First-principles data

When Sb(N) in beta-Si3N4 (charge -3, spin 1/2, on the N site with 3 Si at a mean 1.74 Å, about C1 symmetry, nucleus: N with 3 Si at 1.71 to 1.78 Å, 4.25 Å from the atom with the most spin) is calculated with r2SCAN on HSE06 geometries (remark: this charge is never the stable one; in a test radical the isotropic part was over 25% off the all-electron value), the isotropic ¹⁴N hfcc is 15.5 MHz and the dipolar hyperfine coupling T of ¹⁴N (A∥ = A_iso + 2T) is 1.92 MHz.
When a vacancy of Ga next to a vacancy of N in wurtzite GaN (space group P63mc) (charge +1, spin 1/2, about C1 symmetry, nucleus: N with 4 Ga at 1.95 Å, 2.98 Å from the atom with the most spin) is calculated with r2SCAN on HSE06 geometries (remark: in a test radical the isotropic part was over 25% off the all-electron value), the isotropic ¹⁴N hfcc is 4.72 MHz and the dipolar hyperfine coupling T of ¹⁴N (A∥ = A_iso + 2T) is 2.37 MHz.
When B on Al's site in wurtzite AlN (space group P63mc) (charge +1, spin 1/2, about Cs symmetry, nucleus: N with 1 B at 1.53 Å and 3 Al at 1.95 to 1.99 Å, 3.18 Å from the atom with the most spin) is calculated with HSE06, the isotropic ¹⁴N hfcc is 1.54 MHz, the dipolar hyperfine coupling T of ¹⁴N (A∥ = A_iso + 2T) is 1.15 MHz, the quadrupolar coupling constant CQ for nitrogen-14 is -1.25 MHz, the η_EFG is 0.81, the net spin within the atom's Voronoi cell is 0.019 electrons and the s-projected spin magnetization within the atom's PAW sphere is 0.001 electrons.